Simulation summary

compound; space group; system; theory; result
BiNaK2F6; P4/mmm; at 1.5 GPa; HSE06@PBE; calculated smallest valence-to-conduction band gap at the same k-point 4.436 eV
Co3NiSi8; I4/mmm; +0.75% biaxial strain in the (001) plane; DFT-PBEsol; strain perpendicular to the (001) plane -0.885 %